non-crystalline SiO2 with 4.1 surface OH groups per square nanometer, reaction O-H* + MoCl5 → O-MoCl4* + HCl at a full inhibitor layer of trimethoxy(propyl)silane (bound by Si(nPr)(OMe)3 + H* → SiC5H13O2* + CH4O; 2.8 per nm²), less one molecule per cell,, in-plane cell area 1.45 nm² | r2SCAN+rVV10 (remark: one patch of a glass that a learned potential made; the slab has a lower form) | reacting H-Cl distance at the transition state: 1.36 Å | reacting Mo-O distance at the transition state: 1.90 Å | reacting O-H distance at the transition state (shortest of 3): 0.97 Å | reacting O-H distance at the transition state (longest of 3): 1.75 Å | reacting Mo-Cl distance at the transition state: 3.41 Å
4H-SiC (P63mc), vacancy of Si next to interstitial H, 4H polytype, charge -2, spin 1/2, on the quasi-cubic site of Si, about C1 symmetry, nucleus: Si with 4 C at 1.84 to 1.90 Å, 1.84 Å from the atom with the most spin | DD-PBE0 on HSE06 geometries (remark: the isotropic part lacks core polarization) | isotropic ²⁹Si hyperfine coupling a: 27.8 MHz | axial ²⁹Si hyperfine coupling b (A∥ = a + 2b): 1.09 MHz
a-Ga2O3:H_i, 180-atom supercell, sample 2 | r2SCAN (remark: a learned potential made the glass; the activation energy is too high, to judge by measurements) | long-range migration barrier from the deepest site (charge +1): 1.24 eV
gas-phase dissociative electron attachment e⁻ + ZnCpEt → ZnCp⁻ + C2H5 | B2GP-PLYP-D3(BJ)//ωB97X-D3(BJ) (remark: not checked against measurements) | thermochemical threshold energy at 0 K: 0.87 eV
amorphous In-Zn-O with In:Zn = 1:2, O atom (of a hydroxyl; neighbours In at 2.09 Å (which has 5 O), In at 2.17 Å (6 O); H at 0.980 Å; 0.98 Å from the defect) at interstitial H (charge +1; as a hydroxyl; nearest metals Zn at 2.3 Å, In at 2.6 Å, In at 2.8 Å, In at 2.9 Å and Zn at 3.2 Å) | r2SCAN (remark: not checked against measurements; a learned potential made the glass; without the cell's charged background, about 0.2 eV higher per unit of positive charge; with the core hole its sign may differ) | initial-state O 1s binding-energy shift (relative to its element's mean in the defect-free film): 0.51 eV | initial-state O 1s binding-energy shift (relative to the same atom without the defect): 1.14 eV
HCl adsorbed on hydroxylated m-HfO2(-111), 2.3 terminal + 2.3 bridging OH nm⁻², coverage 0.76 per nm², reacted: split into Cl (on Hf) and H (on O), 1 Cl-H bond opened | ωB97M-V//r2SCAN+rVV10 (remark: not checked against measurements; other products may be lower) | reactive adsorption energy from the gas (negative if exothermic): -1.65 eV
TiN(001)/a-HfO2/TiN(001) (+5.2 O/nm²), O atom (bonded to 1 Ti at 1.73 Å and 1 Hf at 2.22 Å with an angle of 134°; 2.1 Å into the amorphous HfO2 from the electrode's outer plane) in a stack | LAK ΔSCF on r2SCAN geometries (remark: atoms' shifts narrowly missed their lab check; one small model of the interface; the stack has a lower, rebuilt form; the shift's zero is unsure by a few tenths of an eV) | core-level O 1s binding-energy shift (relative to the mean line 3 to 5.5 Å from the metal in the amorphous HfO2): -0.58 eV
initially clean (110) surface of RuO2 after 7.7 O per nm² have each been replaced by 2 Cl, reaction O(surface) + Cl2(g) → 2 Cl(surface) + 1/2 O2(g), 1.18 nm² slab cell | rev-vdW-DF2//r2SCAN+rVV10 (remark: not checked against measurements; a rebuilt layer, which a real surface needn't reach; its electronic state is in doubt) | mean reaction energy (from zero up to this coverage): -0.37 eV
θ-Al2O3 (C2/m, No. 12), interstitial H complexed with interstitial H (H_{i}–H_{i}), lowest-energy configuration for each charge state | HSE06 (remark: the pair may not be bound; not checked against measurements) | relaxation volume (charge -2, Fermi level at the valence band top): 10.8 Å³ | relaxation volume (charge -2, Fermi level at the conduction band bottom): -3.8 Å³ | slope of the formation energy with tensile biaxial strain in the (001) plane (charge -2, Fermi level at the valence band top): -102 meV/% | slope of the formation energy with tensile strain under uniaxial stress along [100] (charge -2, Fermi level at the valence band top): -70 meV/%
pristine Mo(110) compared to a-SiO2 with a surface OH density of 4.1 per nm², initial uptake of bis(tert-butylimido)bis(dimethylamido)molybdenum after the inhibitor acetic acid (100 Pa; a full layer wherever it stays), precursor pressure of 10 Pa | transition-state theory on optB88-vdW//r2SCAN+rVV10 (no better than guessing on published processes) (remark: r2SCAN+rVV10 missed its lab check on sticking probabilities; first steps on ideal surfaces, not a film's selectivity; one patch of a glass that a learned potential made; the slab has a lower form; this approach missed its lab check on selectivity; uptake on SiO2 is rough) | log10 of the uptake rate on Mo(110) over that on SiO2 (150 °C): -10.8
intact Si–Si bond close to the SiO2/Si(001) interface, 0.2 Å into the amorphous SiO2 from interface 2, total charge 0, reaction: Si-Si + HF → Si-F + H-Si | r2SCAN (remark: one path at one site in one model; not checked against measurements) | energy of the initial state relative to the neutral site alone and HF in the gas: 0.98 eV | energy of the transition state relative to the neutral site alone and HF in the gas: 1.84 eV | energy of the final state relative to the neutral site alone and HF in the gas: -0.28 eV
isolated neutral Sn–Ir atom pair, zero of energy at infinitely separated atoms, lowest electronic state obtained | scalar-relativistic Hartree-Fock (remark: not checked against measurements) | interaction energy (0.4 Å apart): 8409.9 eV | interaction energy (0.45 Å apart): 5840.7 eV | interaction energy (0.5 Å apart): 4191.6 eV | interaction energy (0.6 Å apart): 2316.7 eV | interaction energy (0.7 Å apart): 1332.9 eV | interaction energy (0.8 Å apart): 787.3 eV
gaseous GeBr2⁺, doublet, cation of: dibromogermylene | ωB97X-D3(BJ) | Hirshfeld charge on the Ge atom: 0.64 e | Hirshfeld charge on each Br atom: 0.18 e | Hirshfeld spin population on the Ge atom: 0.51 | Hirshfeld spin population on each Br atom: 0.24
SrIn (Fdd2, No. 43), r2SCAN-relaxed structure, c < a < b | LAK + Boltzmann transport with a constant mean free path (remark: the same calculation in r2SCAN missed its lab check; its Fermi surface is small, so slight doping could change this greatly; so anisotropic that a polycrystal's value can lie far from the mean) | ordinary weak-field Hall coefficient at 295 K (negative if electron-like) (field along a): -30.3 ×10⁻¹⁰ m³/C | ordinary weak-field Hall coefficient at 295 K (negative if electron-like) (field along b): 77.9 ×10⁻¹⁰ m³/C | ordinary weak-field Hall coefficient at 295 K (negative if electron-like) (field along c): -83.5 ×10⁻¹⁰ m³/C | ordinary weak-field Hall coefficient at 295 K (negative if electron-like) (averaged over directions): -12.0 ×10⁻¹⁰ m³/C
Tl–Tl pair (neutral atoms, isolated), lowest electronic state found, classical scattering by the repulsive part of the potential, Tl striking Tl at rest, by laboratory energy | scalar-relativistic r2SCAN (remark: not checked against measurements) | nuclear stopping cross section (at 200 eV): 632 eV Å² | nuclear stopping cross section (at 600 eV): 1270 eV Å² | nuclear stopping cross section (at 2000 eV): 2480 eV Å² | nuclear stopping cross section (at 6000 eV): 4290 eV Å²
low-density amorphous InGaZnO4 (5.53 g/cm³), Ga atom (bonded to 4 O; 3.87 Å from the defect) at an O vacancy (charge +2; the missing O was bonded to 1 In and 2 Ga; nearest metals In at 2.3 Å, Ga at 2.5 Å, Zn at 2.9 Å, Ga at 3.1 Å and Ga at 3.5 Å) | LAK on r2SCAN geometries (remark: such values missed their lab check; a learned potential made the glass) | quadrupole coupling C_Q of ⁷¹Ga: 11.7 MHz
silicon–hydrogen bond scission in Si(OH)2F-H on reaction with HF2⁻ under aqueous conditions, 3 extra explicit H2O, [etchant] = 1 M, associative pathway | r2SCAN-D4/SMD//B3LYP-D4 (remark: this method missed its lab check) | Gibbs energy of the reactant complex relative to the separated reactants (25 °C): -2.6 kJ/mol | Gibbs energy of the first transition state relative to the separated reactants (Si-F forms, 25 °C): 15.7 kJ/mol | Gibbs energy of the intermediate relative to the separated reactants (adduct, 25 °C): -2.1 kJ/mol | Gibbs energy of the second transition state relative to the separated reactants (Si-H breaks and H transfer, 25 °C): 32.4 kJ/mol | Gibbs energy of the product complex relative to the separated reactants (25 °C): -104.4 kJ/mol
pristine CoSi2(111) terminated by a complete Si–Co–Si triple layer, N atom (bonded to N and O) of intact adsorbed N2O, surface coverage 0.91 nm⁻² | r2SCAN+rVV10 (remark: at best metastable, as a reacted form is lower) | bond length N-N: 1.25 Å | bond length N-O: 1.37 Å | height above the adsorbate-free surface's top heavy atom: 1.9 Å
bare NiAl (110) substrate, N atom (bonded to 2 C and Si, and to Al of the surface) of intact adsorbed SiH2(NMe2)2, surface coverage 1.08 nm⁻² | RPBE ΔSCF on r2SCAN+rVV10 geometries (remark: not checked against measurements) | core-level N 1s binding-energy shift (relative to N bonded to 2 C and Si in gaseous SiH2(NMe2)2, after adding the adsorbate-free surface's work function): 0.01 eV
Ga- and F-doped o-Hf0.5Zr0.5O2 (Pca2₁), Ga on 6.25% of cation sites and F on 3.12% of anion sites, at zero stress, single quasirandom Hf15Zr15Ga2O62F2 supercell without domain walls, tensor axes: 1 long axis, 3 along P (P = 0 in fluorite) | r2SCAN+rVV10 (remark: not checked against measurements) | elastic constant C44: 82 GPa | elastic constant C55: 77 GPa | elastic constant C66: 117 GPa
the reaction Ta(NH2)Br* → Ta(NH)Br* + H* on N-terminated ε-TaN(10-11) | harmonic transition-state theory on optB88-vdW//rev-vdW-DF2 (remark: the same calculation in rev-vdW-DF2 missed its lab check on barriers) | log10 of the forward rate constant in s⁻¹ (200 °C): 5.2 | log10 of the forward rate constant in s⁻¹ (300 °C): 6.6 | log10 of the forward rate constant in s⁻¹ (400 °C): 7.6 | log10 of the backward rate constant in s⁻¹ (300 °C, per site at unit coverages): -3.4
Zn/Zr co-substituted wurtzite AlN with cation-site fractions of 4.17% Zn and 4.17% Zr, zero external stress, random alloy modelled by one Al44Zn2Zr2N48 SQS | HSE06 (remark: not checked against measurements) | lattice constant a: 3.135 Å | lattice constant c: 4.991 Å
NiSi2, B-steps, running along a close-packed direction with triangular microfacets, on the (111) surface, fluorite structure, unreconstructed, terrace ending in a whole Si-Ni-Si layer, one layer high, from the vicinal (331) surface with terraces 7.7 Å wide, third lowest-energy edge termination in PBEsol at midway chemical potentials, whose least coordinated atom is Si with 4 neighbours, with 1 more Si atom per period than the crystal and its terraces would have | LDA on rescaled PBEsol geometries (remark: the same calculation in r2SCAN+rVV10 missed its lab check) | step formation energy per period (chemical potentials midway between the pure elements' limits): 1016 meV | step formation energy per length (chemical potentials midway between the pure elements' limits): 267.8 meV/Å | step formation energy per period (Ni-rich, at pure Ni's chemical potential): 1361 meV | step formation energy per period (Si-rich, at pure Si's chemical potential): 671 meV
orthorhombic antipolar Hf0.5Zr0.5O2 (space group No. 61, Pbca) containing gallium on 3.12% and tantalum on 3.12% of its cation sites, zero external stress, random alloy modelled by one Hf15Zr15GaTaO64 SQS | r2SCAN+rVV10 (remark: not checked against measurements) | energy relative to the polar Pca21 phase: -12.4 meV per formula unit